monoclinic CsGaTe2 (C2, #5) by r2SCAN -> formation energy -0.9 eV/atom
VZr2Se2S4 (C2/m) by PET-OMat-S (machine-learned potential) (remark: doubtful: it includes the strain energy of another functional's geometry) -> formation energy -1.2 eV/atom
tetragonal MgCdCu (P4/nmm, #129), fixed MgAgCu cell by r2SCAN -> resistivity times mean free path, ρλ (along c) 11.11 10⁻¹⁶ Ω m²
Cu2Al3 (I4/mmm) by PBEsol -> volume 14 Å³/atom